Calculations on PaLiCsCl6 (space group P-31c) with r2SCAN+rVV10 yield a magnetic moment of 0.1 μB per atom.